Calculations on the (100) surface plane of YAlGeO5 [Pbam] (2 O termination above Ge, 2 O, Y and Al2O2, from the bulk band edges) with DFT-r2SCAN yield an E_vac − E_CBM of 3.17 eV.
With DFT-HSE06, we obtain for the (100) surface plane of AgMo3O6(PO4)2 [P21/m] (Ag termination above O, from the bulk band edges) a valence band maximum below the vacuum level of 6.76 eV.
With DFT-HSE06, we obtain for Mg on Zr's site next to interstitial H in monoclinic ZrO2 [P21/c] a metastable (0/-1) acceptor level above the valence band of 0.71 eV, a metastable (0/-1) acceptor level below the conduction band of 4.49 eV, a metastable (-2/-3) triple acceptor level above the valence band of 3.48 eV and a metastable (-2/-3) triple acceptor level below the conduction band of 1.73 eV.
With DFT-r2SCAN, we obtain for Gd2Mo3O12 [C2/c] a formation energy of -2.70 eV per atom.